We ran r²SCAN on CoZnK2O4 (Pc) and found that its elastic shear modulus is 20 GPa and its modulus of elasticity is 54 GPa.